Computed values

When B8 BaO (-3% (10-10) biaxial strain, out-of-plane dimension fixed) is calculated with DFT-r2SCAN (remark: doubtful), the average electron effective mass is 0.54 m₀. Measurements on unstrained BaO (phase not stated) find an electron mass of 0.86 m_e (500 to 700 K, polaron, Hall mobility).